* NiMgGe (space group Pnma): OFR2 total magnetic moment per atom 0.00 μ_B/atom
* CsLaCdTe3 (space group Cmcm), (010) surface: the study of adsorption in HSE06+D4 (starting from r²SCAN+rVV10's structures) adsorption energy E_ads of CO calculated using HSE06 with the D4 dispersion correction -0.27 eV